First-principles data

1. amorphous In-Ga-Zn oxide (In:Ga:Zn = 1:3:6), Zn atom (bonded to 5 O; 3.81 Å from the defect) at interstitial H (charge +1; as a hydroxyl; nearest metals Ga at 2.4 Å, Zn at 2.4 Å, Zn at 2.6 Å, Ga at 3.2 Å and Zn at 3.4 Å): r2SCAN (remark: not checked against measurements; a learned potential made the glass; without the cell's charged background, about 0.2 eV higher per unit of positive charge; with the core hole its sign may differ) initial-state Zn 1s core-level shift (CLS) from the mean Zn binding energy in the defect-free film 0.09 eV, initial-state ΔBE(Zn 1s) vs. the same atom without the defect 0.07 eV
2. self-adatom on the (11-20) surface of hexagonal close-packed ruthenium, ideal unreconstructed surface, larger cell, N_sites = 160: PBEsol (remark: not checked against measurements; uses lower magnetic states in which it wasn't relaxed; this ideal face wouldn't be stable in equilibrium) E^f with respect to bulk 0.19 eV
3. 4H-SiC [#186], sodium substitutional on carbon, 4H polytype, hexagonal C site, charge state +3, Na relaxed off-center, resembling a vacancy-interstitial pair, free-carrier scattering neglected, defect concentration 1×10²⁰ cm⁻³, RTA at 300 K: r²SCAN + T-matrix and Boltzmann transport (remark: this method missed its lab check on dopants that give free carriers; the defect's scattering is probably a little low) phonon frequency at 50% thermal conductivity accumulation 2.4 THz, phonon MFP Λ at κ_cum/κL = 50% 1000 nm
4. antipolar orthorhombic (Pbca) ZrO2 with Ti on 25% of the cation sites, stress-free, one quasi-random Zr24Ti8O64 cell: r2SCAN (remark: not checked against measurements) energy difference from the polar Pca2_1 phase, E − E(Pca2_1) 17.1 meV per formula unit
5. the aqueous cleavage of the Si-O bond of Si(OSiH3)2(NH2)-OSiH3 (a cluster model of silicon oxynitride) by OH⁻, 3 further explicit waters, etchant at 1 mol/L, associative path: LC-ωPBE-D3(BJ)/SMD//B3LYP-D4 (remark: this method missed its lab check) Gibbs free energy of activation ΔG‡ at 25 °C for the greatest climb from the reactants or any previously reached minimum 53.9 kJ/mol, common logarithm of the transition-state theory (TST) rate per bond per second in 1 molar etchant at 25 °C 3.4
6. (Be, Ti)-codoped w-GaN with Be on 4.17% and Ti on 4.17% of cation sites, fully relaxed, single Ga44Be2Ti2N48 SQS, single domain: PBEsol (remark: not checked against measurements) stiffness tensor element c11 336 GPa, stiffness tensor element c12 128 GPa, stiffness tensor element c13 97 GPa, stiffness tensor element c33 368 GPa, stiffness tensor element c44 89 GPa
7. CuAu-ordered GaAlAs2, carbon substitutional on aluminum, ordered alloy, at the chemical-potential limit that minimizes the defect formation energy, μ_C = 0 eV and μ_Al = -1.25 eV referenced to the elements: r²SCAN with HSE06 band edges (remark: not checked against measurements) ΔEf(q = +1) with the Fermi energy at the VBM 3.08 eV, ΔEf(q = 0) with the Fermi energy at the VBM 4.32 eV, ΔEf(q = -1) with the Fermi energy at the VBM 5.81 eV, ΔEf(q = -2) with the Fermi energy at the VBM 7.98 eV, ΔEf(q = -3) with the Fermi energy at the VBM 10.13 eV, formation energy with the Fermi level at midgap 4.01 eV
8. amorphous SiO2 with 4.1 OH per nm², HfCl4 adsorbed on a full inhibitor layer of 1,2,4-triazole (bound by triazole + OH* → C2H2N3* + H2O; 3.4 per nm²), 1.45 nm² cell: r²SCAN+rVV10 (remark: one patch of a glass that a learned potential made; the slab has a lower form) d_min(Hf_molecule–N_inhibitor) 2.40 angstrom, precursor Hf height above the top non-hydrogen atom of the undisturbed layer 0.6 angstrom, sum of the Bader net atomic charges over the adsorbed molecule -0.09 e
9. 4H-SiC with SiO2 films on its polar faces, C atom (bonded to 1 C at 1.73 Å and 4 Si at 1.88 to 1.92 Å; 2.7 Å from the defect's centre; 1.4 Å into the 4H-SiC from the interface at the Si face (0001) of 4H-SiC) at interstitial H (charge +1; 0.6 Å into the amorphous SiO2 from the interface at the Si face (0001) of 4H-SiC) in a stack: HSE06 (remark: one small model of the interface) IAO partial charge on C in the ground state -0.89 e
10. Al(CH2CHCH2)Cl2 on Al/Ir-terminated IrAl(110): RPBE//rev-vdW-DF2 (remark: the same calculation in rev-vdW-DF2 missed its lab check on binding energies) harmonic free energy of adsorption at 10 Pa and 200 °C 0.12 eV, harmonic free energy of adsorption at 10 Pa and 300 °C 0.43 eV, harmonic free energy of adsorption at 10 Pa and 400 °C 0.74 eV
11. amorphous multicomponent oxide with In, Ga and Zn cations in a mole ratio of 2:3:1, In atom (neighbours O at 2.06, 2.08, 2.18, 2.20 and 2.37 Å; nearest metal Zn at 3.25 Å; 4.43 Å from the defect) at an O vacancy (charge +1; the missing O was bonded to 2 In and 2 Ga; nearest metals Ga at 1.8 Å, Ga at 2.1 Å, In at 2.2 Å, In at 2.5 Å and Zn at 3.3 Å): HSE06 on r²SCAN geometries (remark: not checked against measurements; a learned potential made the glass; this method's Ga and In couplings were 30 to 70% too small in two measured radicals; the isotropic part lacks core polarization; this form is never the stable one in HSE06) isotropic hyperfine constant A_iso of ¹¹⁵In 119 MHz, smallest-magnitude principal value of the ¹¹⁵In hyperfine tensor 115 MHz, intermediate-magnitude principal value of the ¹¹⁵In hyperfine tensor 115 MHz, principal hyperfine parameter Aii of ¹¹⁵In (largest in magnitude) 127 MHz
12. the reaction SiHF2* → SiF2* + H* on Si-terminated C49-TiSi2(021) (axes a < c < b): RPBE//rev-vdW-DF2 (remark: not checked against measurements) surface reaction energy ΔE, each adsorbate in its own cell -0.29 eV